* hexagonal NiCl2 (space group #186), 2D sheet, 2 layers: HISS CBM depth below vacuum 3.70 eV
* monoclinic PdSnS4 (space group #10), 2D sheet, 2 layers: rVV10 CBM depth below vacuum 5.60 eV
* AlB3As4 (space group R3m), (11-20) surface, 8.7 Å film: r2SCAN+SOC CBM depth below vacuum 4.55 eV
* hexagonal SbSeCl (space group #186), 2D sheet, 2 layers: SCAN (remark: doubtful) CBM depth below vacuum 6.03 eV
* LiZnPO4 (space group I-4), (100) surface, 4.7 Å film: r²SCAN CBM depth below vacuum 3.38 eV
* trigonal Pd3V2S8 (space group #164), 2D sheet, 2 layers: r2SCAN+D3(BJ) CBM depth below vacuum 5.40 eV
* Ag2CdGeSe2Te2 (space group Fmm2), (110) surface, 9.2 Å film: GGA-PBEsol CBM depth below vacuum 4.34 eV
* Li2TlCl3, thin (010)-oriented layer, about 8 Å thick (on the ordered crystal's own axes), with Cs for the outermost Tl: LDA CBM depth below vacuum 1.97 eV
* Mo4S5Se2Te, Cl_Se defect (site 2 of 2) in a sheet, 1 in 8: HSE (remark: doubtful) CBM depth below vacuum 3.69 eV
* ZrTiSe4 (space group C2/m), sheet, 1 layer: r2SCAN+D3(BJ) CBM depth below vacuum 5.44 eV
* tetragonal Cs2SeF4Cl2(101) slab (space group #87), 5.8 Å film: HISS+SOC CBM depth below vacuum 2.69 eV
* Sc5SbSe5, thin (100)-oriented layer, about 12 Å thick (on the ordered crystal's own axes), with Bi for the outermost Sc: optB88-vdW CBM depth below vacuum 3.96 eV
* monoclinic RbAgHgSe2(010) slab (space group #12), 6.6 Å film: LDA CBM depth below vacuum 3.12 eV
* orthorhombic MgCd2Se3(010) slab (space group #44), 12.8 Å film: N12 CBM depth below vacuum 4.08 eV
* monoclinic HfZrS2Se2 (space group #6), 2D sheet, 2 layers: vdW-DF3-opt2 CBM depth below vacuum 5.32 eV
* orthorhombic Pb5SSe2Te2(010) slab (space group #71), 9.3 Å film: GGA-PBEsol CBM depth below vacuum 3.93 eV
* monoclinic SrLa2SnO6(001) slab (space group #14), 12.0 Å film: N12 CBM depth below vacuum 2.76 eV
* monoclinic Cs2NaVO4(010) slab (space group #11), 15.3 Å film: r2SCAN+D3(BJ) CBM depth below vacuum 1.36 eV
* MoSTe, 2D sheet: MS-PBEl CBM depth below vacuum 3.97 eV
* tetragonal CaGa2SiN4(100) slab (space group #121), 9.8 Å film: r²SCAN CBM depth below vacuum 4.69 eV
* orthorhombic Cs2AgVS4(010) slab (space group #70), 10.5 Å film: LDA CBM depth below vacuum 3.96 eV
* monoclinic In5GaAs2Sb4(100) slab (space group #5), 6.7 Å film: LDA CBM depth below vacuum 4.61 eV
* monoclinic ScSbS3 (space group #11), 2D sheet, 1 layer: rev-vdW-DF2 CBM depth below vacuum 4.96 eV
* triclinic PtTeSe4 (space group #2), 2D sheet, 3 layers: r2SCAN+D3(BJ) CBM depth below vacuum 4.72 eV